Calculated properties

rVV10 run on Tl2Cu2SnS4 in Ibam finished: formation energy = -0.35 eV/atom
r2SCAN meta-GGA run on thenardite-type Ag2SO4 finished: formation energy = -0.99 eV/atom [measured: formation enthalpy -170.5 kcal/mol, or -1.056 eV/atom (298 K)]
r2SCAN0 run on La4FeSb2S10 in Pbcm, single point on the r2SCAN geometry finished: calculated band gap = 2.93 eV [measured: La4FeSb2S10 (phase not stated): optical gap 1.0 eV]
revPBE run on LiMnPO4 in Pnma finished: electronic permittivity = 3.18